Simulation summary

H2O adsorbed on a full inhibitor layer of (dimethylamino)trimethylsilane (bound by SiMe3(NMe2) + H* → SiC3H9* + C2H7N; 2.5 per nm²) on a-HfO2 with an OH site density of 6.7 sites/nm² (1.19 nm² of surface per supercell) was studied in transition-state theory on rev-vdW-DF2//r2SCAN+rVV10 (remark: r2SCAN+rVV10 missed its lab check on layers' densities and losses; one patch of a glass that a learned potential made), where its Arrhenius activation energy of molecular desorption (250 °C) equals 0.75 eV, its log10 of the rate constant of molecular desorption in s⁻¹ (150 °C) equals 7.6, its log10 of the rate constant of molecular desorption in s⁻¹ (250 °C) equals 9.3, its log10 of the rate constant of molecular desorption in s⁻¹ (350 °C) equals 10.5 and its log10 of the rate constant of molecular desorption in s⁻¹ (450 °C) equals 11.3.